Computed values

Crystal, Space group, Functional, Remark, net magnetization [μB/atom]
FeS, R-3m, r²SCAN+rVV10, the magnetic order is undecided, 0.00
Ag2Ca2SiO5, "P-1, triclinic", r2SCAN meta-GGA, -, 0.00
ZrPd2CoO6, "Imma, orthorhombic", r²SCAN+U, -, 0.00
PdBiLaS5, "P21, monoclinic", r²SCAN+rVV10, -, 0.00